Within PBE0, cubic Zr$_3$GeO$_8$ (space group P-43m) is found to have a computed smallest direct gap of 6.513 eV. NiCo3 (space group Pm-3m) (on the lattice of MoCo3) was studied in r²SCAN, where its density of states within about 0.2 eV of the Fermi level equals 0.708 states/eV per atom, its mean Fermi velocity equals 4.024 10⁵ m/s, its spin polarisation near the Fermi level equals -67.24 % and its largest spin moment on one atom equals 2.002 μB. When unstrained MgSiO3 (clinoenstatite, P21/c) is measured, the refractive index is 1.66 (at 589 nm). akimotoite (magnesium metasilicate) (+1.5% [0001] uniaxial strain) was studied in HSE06+BSE, where its refractive index at 589 nm with excitons equals 1.774. Within HSE, cubic GaCuRh$_2$ (space group Fm-3m) (remark: doubtful: it includes the strain energy of another functional's geometry) is found to have a formation energy of -0.52 eV/atom.